Calculated properties

Calculations on RuIr3(111) surface [Pm-3m, cubic] (d_slab = 11.0 Å) with TM (remark: doubtful: it includes the strain energy of another functional's geometry) yield a surface formation energy of 3.1 J/m².

Calculations on the (101) surface of DyAgSb2 [P4/nmm] (7.9 Å film) with SevenNet-0 (machine-learned potential) yield a surface formation energy of 0.6 J/m².

Calculations on the (001) surface of Sn4S5 [I4/m] (8.3 Å film) with PET-OMAD-S (machine-learned potential) yield a surface formation energy of 0.3 J/m².

With MACE-MPA-0 (machine-learned potential), we obtain for trivanadium tetrasulfide(010) surface [C2/m, monoclinic] (d_slab = 6.4 Å) (remark: not the ground state; doubtful: this method may have relaxed the cell to another structure than the given one) a surface formation energy of 0.9 J/m².

Calculations on the (100) surface of Zr2TiO6 [P42/mnm] (9.5 Å film) with r2SCAN yield a surface formation energy of 1.1 J/m².

With HSE06, we obtain for HfZr4C4N(001) surface [I4/mmm, tetragonal] (d_slab = 11.6 Å) (remark: doubtful: it includes the strain energy of another functional's geometry) a surface formation energy of 1.9 J/m².

Calculations on the (11-20) surface of BaRhBiO6 [P312] (8.1 Å film) with LDA (remark: doubtful: it includes the strain energy of another functional's geometry) yield a surface formation energy of 0.9 J/m².

With r²SCAN+rVV10, we obtain for BaMnFeAs2(100) surface [I-4m2, tetragonal] (d_slab = 7.9 Å) (remark: doubtful: it includes the strain energy of another functional's geometry) a surface formation energy of 1.0 J/m².

With r2SCAN, we obtain for the (11-20) surface of MgNi4P2 [R-3m] (9.4 Å film) a surface formation energy of 1.5 J/m².

With r2SCAN, we obtain for the (101) surface of Sr2Pd [I4/mcm] (10.1 Å film) a surface formation energy of 0.5 J/m².

With AM05, we obtain for Zr2VCN2(010) surface [Imm2, orthorhombic] (d_slab = 4.5 Å) (remark: doubtful: it includes the strain energy of another functional's geometry) a surface formation energy of 1.5 J/m².

With LDA, we obtain for the (100) surface of YVGe [P4/nmm] (9.6 Å film) (remark: doubtful: it includes the strain energy of another functional's geometry) a surface formation energy of 2.0 J/m².

Calculations on Cu2STe(110) surface [I-42d, tetragonal] (d_slab = 7.7 Å) with PET-OMAD-S (machine-learned potential) yield a surface formation energy of 0.4 J/m².

With PBEsol, we obtain for YFePdSi2(100) surface [I-4m2, tetragonal] (d_slab = 7.9 Å) a surface formation energy of 2.1 J/m².

Calculations on AgAuTe(001) surface [C2/m, monoclinic] (d_slab = 5.6 Å) with r2SCAN yield a surface formation energy of 0.3 J/m².

With HSE12s, we obtain for the (110) surface of Y2RuCo [Fm-3m] (14.1 Å film) (remark: doubtful: it includes the strain energy of another functional's geometry) a surface formation energy of 1.7 J/m².